Calculated properties

| Compound | Space group | System | experimental value | Theory | Remark | Result |
|---|---|---|---|---|---|---|
| matlockite (PbFCl) | P4/nmm | - | - | GGA-PBEsol | doubtful | hole mass (harmonic mean over directions) 1.716 m_e |
| monoclinic Ga5ScN6 | No. 8 | - | - | vdW-DF-C09 | - | hole mass (harmonic mean over directions) 1.208 m_e |
| GaAl2AsSb2 | Imm2 | - | - | DFT-LDA | - | hole mass (harmonic mean over directions) 0.135 m_e; shear modulus (Hill average) 35.61 GPa; Young's modulus (Hill average) 89.40 GPa; Poisson's ratio (Hill average) 0.255; Vickers hardness (empirical estimate) 5.377 GPa |
| orthorhombic InGa4P5 | No. 44 | - | - | WC | - | hole mass (harmonic mean over directions) 0.187 m_e |
| cubic KBaTiNbO6 | No. 216 | - | - | mBJ | doubtful | hole mass (harmonic mean over directions) 1.618 m_e |
| rhombohedral SrPbCl4 | No. 166 | - | - | r²SCAN | doubtful | hole mass (harmonic mean over directions) 1.143 m_e |
| GaSb-I | - | at a pressure of 3 GPa | GaSb (F-43m) at ambient pressure: hole mass = 0.28 m_e | DFT-LDA | - | hole mass (harmonic mean over directions) 0.060 m_e |
| CdZnF4 | - | sheet, +1.2% uniaxial strain along a shortest lattice vector | - | PW91 | doubtful | hole mass (harmonic mean over directions) 3.123 m_e |
| trigonal Ba2CaHf3O9 | No. 164 | - | - | r²SCAN | doubtful | hole mass (harmonic mean over directions) 1.298 m_e |
| tetragonal ZnGa6SiN8 | No. 111 | sheared by +3.6% between the [110] and [001] axes | - | mBJ | doubtful | hole mass (harmonic mean over directions) 0.724 m_e |
| cubic KBiTi2O6 | No. 225 | - | - | r2SCAN+SOC | doubtful | hole mass (harmonic mean over directions) 1.487 m_e |
| trigonal PbMgSeTe | No. 156 | - | - | GGA-PBEsol | - | hole mass (harmonic mean over directions) 0.448 m_e |
| trigonal AlNO4 | No. 152 | - | - | LAK | doubtful | hole mass (harmonic mean over directions) 7.235 m_e |
| tetragonal TeMoO6 | No. 127 | at a pressure of 20 GPa | - | DFT-LDA | doubtful | hole mass (harmonic mean over directions) 1.808 m_e |
| tetragonal ScTaO4 | No. 119 | - | - | vdW-DF2 | - | hole mass (harmonic mean over directions) 2.019 m_e |
| Cd3SiGe2N6 | C2/m | - | - | revTPSS | doubtful | hole mass (harmonic mean over directions) 0.632 m_e |
| tetragonal ZrSiO4 | No. 119 | - | - | GGA-PBEsol | doubtful | hole mass (harmonic mean over directions) 5.942 m_e |
| orthorhombic CaMgAsBr | No. 25 | - | - | GGA-PBE | doubtful | hole mass (harmonic mean over directions) 1.822 m_e |
| orthorhombic PbZrO3 | No. 38 | +2% (001) biaxial strain, out-of-plane dimension fixed | - | DFT-LDA | - | hole mass (harmonic mean over directions) 0.585 m_e; energy relative to the unstrained cell 12.51 meV/atom; mean in-plane stress, positive in tension 6.817 GPa |
| tetragonal Sr2PbTi3O9 | No. 123 | biaxially strained by +1% in the (001) plane | - | GGA-PBE | doubtful: the result may have an error that comes from the set-up or the analysis | hole mass (harmonic mean over directions) 1.451 m_e |
| monoclinic GeSi4C5 | No. 8 | at a pressure of 12 GPa | - | GGA-PBE | - | hole mass (harmonic mean over directions) 0.484 m_e |
| monoclinic Mg3SeTe2 | No. 12 | - | - | r²SCAN | - | hole mass (harmonic mean over directions) 0.362 m_e |
| InGa2P3 | I-4m2 | -1.2% uniaxial strain along [100] | - | rev-vdW-DF2 | - | hole mass (harmonic mean over directions) 0.154 m_e; energy relative to the unstrained cell 1.142 meV/atom; uniaxial stress, positive in tension -1.341 GPa |
| trigonal PbZn3Te4 | No. 156 | - | - | optB88-vdW | - | hole mass (harmonic mean over directions) 0.359 m_e |